DFT results

GLLB-SC run on CdZn₅S₆ (cadmium zinc sulfide) (space group P3m1), at 1 GPa finished: hole mass (harmonic mean over directions) = 0.654 m_e
PBE run on AlGa₂P₂Sb (space group Cm) finished: hole mass (harmonic mean over directions) = 0.287 m_e
BLYP run on LuYO₃ (lutetium yttrium oxide) (space group P3m1) finished: hole mass (harmonic mean over directions) = 0.904 m_e
PBE run on CsRbCl₂ (cesium rubidium chloride) (space group P4/mmm), (001) biaxial strain, ε = +1% (remark: doubtful) finished: hole mass (harmonic mean over directions) = 1.721 m_e
GFN1-xTB (tight binding) run on ZrSi₅N₈ (space group Pm) finished: hole mass (harmonic mean over directions) = 2.107 m_e, shear modulus (Hill average) = 52.47 GPa, Young's modulus (Hill average) = 141.3 GPa, Poisson's ratio (Hill average) = 0.346, longitudinal speed of sound in a polycrystal = 8.111 km/s
PBE run on PbGeTi2O6 (space group P4/mmm) finished: hole mass (harmonic mean over directions) = 0.408 m_e
LDA run on Sn₇ZnO₈ (tin zinc oxide) (space group Cm), +1% uniaxial deformation along [100] finished: hole mass (harmonic mean over directions) = 2.273 m_e
r2SCAN run on SrKCO₃F (space group P-6m2), +1.5% uniaxial deformation along [0001] (remark: doubtful) finished: hole mass (harmonic mean over directions) = 1.970 m_e
PBEsol+U run on BaPbZr₂O₆ (barium lead zirconium oxide) (space group P4mm) (remark: doubtful) finished: hole mass (harmonic mean over directions) = 1.701 m_e
r2SCAN run on HfSiO₄ (hafnium silicate) (space group Cmmm), at 6 GPa finished: hole mass (harmonic mean over directions) = 1.621 m_e
revPBE+D3(BJ) run on Sn₃GeSi₂N₈ (space group Pm), (100) biaxial strain, ε = +1.5% (remark: doubtful) finished: hole mass (harmonic mean over directions) = 1.617 m_e
PBE+D3(BJ) run on BiSbS3 (space group C2/m) finished: hole mass (harmonic mean over directions) = 1.802 m_e